r2SCAN+rVV10 on rescaled r2SCAN geometries predicts that NbSi2 (P6222) has an E_f of -0.6 eV/atom. Measurements on it find a formation enthalpy of -32.1 kcal/mol (298 K).